| Crystal | Case | Theory | Remark | Result |
|---|---|---|---|---|
| amorphous Si3N4 with 4.3 NH2 and 4.3 NH per nm² | reaction RuO4 → RuO4* (in which the surface's Si-N bond parts) at a full inhibitor layer of trichloro(propyl)silane (bound by Si(nPr)Cl3 + H* → SiC3H7Cl2* + HCl; 2.6 per nm²), less one molecule per cell,, 1.16 nm² cell | rev-vdW-DF2//r2SCAN+rVV10 | not checked against measurements; a structure isn't fully relaxed; from a constrained structure, not a true saddle; its edge-sharing tetrahedra may be unusually reactive; its electronic state is in doubt; one patch of a glass that a learned potential made; the slab has a lower form | apparent activation energy relative to the separated reactants 3.10 eV; activation energy Ea referenced to the adsorbed state 3.51 eV; ΔE‡ shift of the TS level by the inhibitor (inhibited − uninhibited, best site on each) 2.77 eV |
| bare TiN(100) slab | reaction RuO4 → RuO3* + O* at a full inhibitor layer of pyrrole (bound by pyrrole → C4H4N* + ½ H2; 3.9 per nm²), less one molecule per cell,, 1.78 nm² periodic slab model | rev-vdW-DF2//r2SCAN+rVV10 | not checked against measurements; an unconfirmed saddle; the inhibitors move aside, over an unknown barrier | apparent activation energy relative to the separated reactants -4.45 eV; ΔE‡ shift of the TS level by the inhibitor (inhibited − uninhibited, best site on each) 1.17 eV |
| W (110), bare | reaction HfCl4 → HfCl3* + Cl* at a full inhibitor layer of trimethylamine (bound by NMe3 → C3H8N* + ½ H2; 3.4 per nm²), less one molecule per cell,, 1.48 nm² periodic slab model | r2SCAN+rVV10 | not checked against measurements; the inhibitors move aside, over an unknown barrier | apparent activation energy relative to the separated reactants -1.76 eV; ΔE‡ shift of the TS level by the inhibitor (inhibited − uninhibited, best site on each) 1.26 eV; final-state energy with products adsorbed, relative to reactants at infinite separation -1.84 eV |
| Ru (0001), bare | reaction Hf(NO3)4 → HfN4O12* (with its ring open) at a full inhibitor layer of bis(dimethylamino)dimethylsilane (bound by SiMe2(NMe2)2 → SiC6H17N2* + ½ H2; 1.9 per nm²), 1.57 nm² periodic slab model | optB88-vdW//r2SCAN+rVV10 | not checked against measurements; the inhibitors move aside, over an unknown barrier | apparent activation energy relative to the separated reactants -2.45 eV; activation energy Ea referenced to the adsorbed state 0.20 eV; final-state energy with products adsorbed, relative to reactants at infinite separation -3.53 eV |
| amorphous Al2O3 film surface with an areal OH density of 7.2/nm² | reaction [C2H5S]* + MoO2Cl2 → Cl* + [C2H5S]MoO2Cl at a full inhibitor layer of ethanethiol (bound by EtSH + OH* → C2H5S* + H2O; 4.5 per nm²), less one molecule per cell,, 1.11 nm² periodic slab model | r2SCAN+rVV10 | not checked against measurements; one patch of a glass that a learned potential made; the slab has a lower form | apparent activation energy relative to the separated reactants -0.59 eV; activation energy Ea referenced to the adsorbed state 0.59 eV; final-state energy with products adsorbed, relative to reactants at infinite separation -1.20 eV; E(separated products) − E(separated reactants) -0.35 eV |
| Mo (110), bare | reaction ZnEt2 → ZnEt* + Et* (ZnEt2 = diethylzinc) at a full inhibitor layer of (dimethylamino)trimethylsilane (bound by SiMe3(NMe2) → SiC5H14N* + ½ H2; 2.0 per nm²), less one molecule per cell,, 1.54 nm² periodic slab model | rev-vdW-DF2//r2SCAN+rVV10 | not checked against measurements; from a constrained structure, not a true saddle | apparent activation energy relative to the separated reactants -1.83 eV; ΔE‡ shift of the TS level by the inhibitor (inhibited − uninhibited, best site on each) -0.17 eV |
| amorphous Si2N2O | reaction Si-O + H2 → Si-H + H-O of one molecule with one Si-O bond, at one 1.65 Å bond picked as typical, with the attacked Si bonded to 1 O and 3 N, and the leaving O to 2 Si at an angle of 115° to the bond | rev-vdW-DF2 on r2SCAN+rVV10 geometries | barely checked against measurements; a learned potential made the glass; probably about 0.2 eV too low, to judge by coupled cluster on molecules | transition state energy ETS (referenced to the free gas and pristine glass) 3.02 eV; Ea (from the molecule's lowest state next to the bond) 2.45 eV |
| amorphous HfO2 film surface with an areal OH density of 6.7/nm² | reaction Hf(NMe2)4 → HfC8H24N4(H)* (in which the surface's O-H bond parts, with what it took from the surface in brackets; Hf(NMe2)4 = tetrakis(dimethylamido)hafnium) at a full inhibitor layer of (dimethylamino)trimethylsilane (bound by SiMe3(NMe2) + H* → SiC3H9* + C2H7N; 2.5 per nm²), 1.19 nm² periodic slab model | rev-vdW-DF2//r2SCAN+rVV10 | not checked against measurements; one patch of a glass that a learned potential made | apparent activation energy relative to the separated reactants -0.31 eV; activation energy Ea referenced to the adsorbed state 0.45 eV; ΔE‡ shift of the TS level by the inhibitor (inhibited − uninhibited, best site on each) 1.56 eV |
| Ta2O5 with an amorphous structure | reaction Ta-O + HF → Ta-F + H-O of one molecule with one Ta-O bond, one typical bond, r = 1.84 Å, θ(Ta–O–Ta) = 145°, nearest neighbors of attacked Ta: 6 O, of leaving O: 2 Ta | r2SCAN on r2SCAN+rVV10 geometries | barely checked against measurements; a learned potential made the glass; other bonds change too; probably about 0.2 eV too low, to judge by coupled cluster on molecules; the search is unsure in glasses with a metal; the attacked bond doesn't fully break; a higher saddle may lie on the way | transition state energy ETS (referenced to the free gas and pristine glass) 1.52 eV; Ea (from the molecule's lowest state next to the bond) 1.46 eV |
| amorphous TiO2 | reaction Ti-O + HF → Ti-F + H-O of one molecule with one Ti-O bond, at one 1.88 Å bond picked for a low transition state, with the attacked Ti bonded to 6 O, and the leaving O to 3 Ti at angles of 94° and 131° to the bond | PBE0-D3(BJ) on r2SCAN+rVV10 geometries | barely checked against measurements; a learned potential made the glass; probably about 0.2 eV too low, to judge by coupled cluster on molecules; the search is unsure in glasses with a metal; the attacked bond doesn't fully break; a higher saddle may lie on the way | transition state energy ETS (referenced to the free gas and pristine glass) 0.03 eV; Ea (from the molecule's lowest state next to the bond) 0.29 eV |
| SiOCH, modeled as methylated amorphous SiO2 with 2.8 Si-CH3 and 1.4 OH per nm² | reaction O-[C3H9Si]* + AlCl3 → O-AlCl2* + [C3H9Si]Cl at a full inhibitor layer of (dimethylamino)trimethylsilane (bound by SiMe3(NMe2) + H* → SiC3H9* + C2H7N; 0.7 per nm²), 1.45 nm² periodic slab model | r2SCAN+rVV10 | not checked against measurements; one patch of a glass that a learned potential made; the slab may have a lower form | apparent activation energy relative to the separated reactants 0.11 eV; activation energy Ea referenced to the adsorbed state 1.32 eV; final-state energy with products adsorbed, relative to reactants at infinite separation -1.05 eV; E(separated products) − E(separated reactants) 0.03 eV |
| Cu2O(100) with bridging OH at an areal density of 5.6/nm², standing in for copper's native oxide | reaction Hf(OiPr)4 → Hf(OiPr)3* + OiPr* (with further changes of bonds; Hf(OiPr)4 = tetraisopropoxohafnium), 1.43 nm² periodic slab model | r2SCAN+rVV10 | this method missed its lab check on barriers; a lower path may exist; crowded by its periodic images | apparent activation energy relative to the separated reactants -0.87 eV |